First-principles data

interstitial F in amorphous In-Ga oxide (In:Ga = 1:1), mean over sites / r²SCAN + transition-state theory (remark: a learned potential made the glass; not checked against measurements; a lower hop is often missed; one hop doesn't show how mobile it is) / log10 of the lowest-barrier hop's rate per second (charge -1, F moves to another place, at 100 °C) -0.6 / log10 of the lowest-barrier hop's rate per second (charge -1, F moves to another place, at 250 °C) 3.2 / log10 of the lowest-barrier hop's rate per second (charge -1, F moves to another place, at 400 °C) 5.4